Simulation summary

Formula	Space group	Case	Functional	Remark	Result
AgVOF4	P21/c	(100) surface, ending in F (out of VF) over 2 F, V (out of VF) and AgO, from the bulk band edges	HSE06 hybrid DFT	-	electron affinity 5.92 eV
CaMg₃SiN₄	I4₁/a	substitutional samarium on the calcium site	r²SCAN with HSE06 band edges	further charges may be stable	number of unpaired spins in the +1 charge state (4f electrons not counted) 0.00; number of unpaired spins in the 0 charge state (4f electrons not counted) 1
Sr₂TaMoO₆(110)	I4/m	top layer Sr₂O₂, then O, from the bulk band edges	r²SCAN+U	-	VBM depth below vacuum 2.74 eV
wilkmanite (Ni₃Se₄)	C2/m	(100)-oriented surface, top layer Ni, then Se	r2SCAN meta-GGA	-	half the trace of the surface stress tensor (tensile positive) 0.8 N/m
diamond cubic Si	-	aluminum–vacancy pair	HSE06 hybrid DFT	shallow levels aren't counted	most positive stable charge state 1 e; lowest stable charge state q_min -2 e
CuGaTeSe	Cc	(110) surface, ending in Te over Ga, from the bulk band edges	HSE06 hybrid DFT	-	VBM depth below vacuum 5.30 eV
monoclinic HfO2	P21/c	Sr on Hf's site	r²SCAN with HSE06 band edges	further charges may be stable	number of unpaired electrons in the +2 charge state 0.00; number of unpaired electrons in the 0 charge state 0.00; number of unpaired electrons in the -1 charge state 1; number of unpaired electrons in the -2 charge state 0.00
Ga₄Al₅(100)	Cmmm	top layer Ga₂Al, then 3 Al	r2SCAN meta-GGA	-	half the trace of the surface stress tensor (tensile positive) 1.3 N/m